[optB88-vdW//r²SCAN+rVV10] amorphous Al2O3 film surface with an areal OH density of 7.2/nm², reaction [CH3O3S]* + MoCl5 → Cl* + [CH3O3S]MoCl4 at a full inhibitor layer of methanesulfonic acid (bound by MeSO3H + OH* → CH3SO3* + H2O; 3.6 per nm²), less one molecule per cell,, 1.11 nm² surface unit cell (remark: not checked against measurements; in the adsorbed product the ligand only bridges to the surface; one patch of a glass that a learned potential made; the slab has a lower form): reaction energy with the products still adsorbed, referenced to the separated reactants = -0.60 eV
[r²SCAN+rVV10//rev-vdW-DF2] decomposition CH3C(O)CHC(CH2)O* → CH2C(O)CHC(CH2)O* + H* over Si-terminated PtSi(011), indexed with b < a < c (remark: not checked against measurements): reaction energy E_rxn, non-interacting separate adsorbates = -0.47 eV
[HSE06-D3(BJ)//r²SCAN+rVV10] clean Si(001)-2x1, reaction GeH2(g) → GeH2* (addition to dangling bonds; the Ge atom bridges the two sites) at neighbouring atoms of two dimers in one row (bare Si and bare Si), surface cell area 2.36 nm² (remark: not checked against measurements; a state with two lone dangling bonds may have a lower, spin-polarized form): reaction energy from separated reactants to product = -3.03 eV
[optB88-vdW//rev-vdW-DF2] the reaction MoF6* → MoF5* + F* on Si-terminated tetragonal MoSi2(112) precovered with 9.7 F per nm², 1.24 nm² cell (remark: this method puts whole depositions too far uphill; the surface itself rearranges; the layer rearranges into a higher form than its reference, and a lower one may exist; an adsorbed state may be short-lived; it may split as it lands; may include a further rebuilding of the surface): reaction energy E_rxn, non-interacting separate adsorbates = 0.07 eV
[RPBE//rev-vdW-DF2] CH3O(ads) → HCHO(ads) + H(ads) on Si-terminated TaSi2(10-12) (remark: not checked against measurements; the surface itself rearranges): reaction energy E_rxn, non-interacting separate adsorbates = 0.46 eV
[RPBE//rev-vdW-DF2] reaction Me-amd* → CH3NC(CH3)NCH2* + H* on Al/Ni-terminated NiAl(110), Me-amd: N,N'-dimethylacetamidinate (remark: not checked against measurements): reaction energy E_rxn, non-interacting separate adsorbates = 0.58 eV
[rev-vdW-DF2//r²SCAN+rVV10] bare TiN(100), reaction [CH3O]* + Hf(NMe2)4 → NMe2* + [CH3O]Hf(NMe2)3 (Hf(NMe2)4 = tetrakis(dimethylamido)hafnium) at a full inhibitor layer of trimethoxy(propyl)silane (bound by Si(nPr)(OMe)3 → SiC5H13O2* + CH3O*; 1.7 per nm²), 1.78 nm² cell (remark: not checked against measurements; other bonds change too): reaction energy with the products still adsorbed, referenced to the separated reactants = -0.26 eV
[rev-vdW-DF2//r²SCAN+rVV10] otherwise clean Si(001)-2×1 with one Ge atom at the nearest like top-layer site not bonded to the site, reaction H* + H* → H2(g) (recombinative desorption) at neighbouring atoms of two dimers in one row (Si-H and Si-H), surface cell area 2.36 nm² (remark: not checked against measurements; a bare dimer is flat rather than buckled in some state): reaction energy to the separated products = 1.49 eV, reaction energy with products still adsorbed = 1.95 eV
[HSE06-D3(BJ)//r²SCAN+rVV10] OH-covered a-SiO2 with 4.1 OH nm⁻², reaction O-H* + (O)2WF4* → (O)3WF3* + HF (later ligand exchange; following O-H* + WF6 → O-WF5* + HF and then O-H* + O-WF5* → (O)2WF4* + HF; the grafted W is bonded to two O of the surface), surface cell area 1.45 nm² (remark: not checked against measurements; may be largely strain; one patch of a glass that a learned potential made): reaction energy to the separated products = 1.09 eV, reaction energy with products still adsorbed = 2.05 eV
[optB88-vdW//r²SCAN+rVV10] AlN(0001) with 3/4 ML NH2 and 1/4 ML NH3 on the top-layer Al atoms, reaction Mo(MeCp)(CO)2(NO) → Mo(MeCp)(CO)(NO)* + CO (Mo(MeCp)(CO)2(NO) = dicarbonyl(methylcyclopentadienyl)(nitrosyl)molybdenum), 1.00 nm² surface unit cell (remark: not checked against measurements; the polar slab has an unscreened field): reaction energy with the products still adsorbed, referenced to the separated reactants = 0.34 eV, overall reaction energy, separated reactants to separated products = 0.60 eV, byproduct desorption energy, E_des = 0.26 eV
[optB88-vdW//rev-vdW-DF2] Ru(0001): cyclo[CH2CH2CH2CHCH]* → cyclo[CH2CH2CHCHCH]* + H* (remark: not checked against measurements): reaction energy E_rxn, non-interacting separate adsorbates = -0.34 eV
[r²SCAN+rVV10//rev-vdW-DF2] the reaction CH3C(C)CH3* → CH3C(C)CH2* + H* on Al-terminated Al3Ti(110) (remark: not checked against measurements): reaction energy E_rxn, non-interacting separate adsorbates = 0.33 eV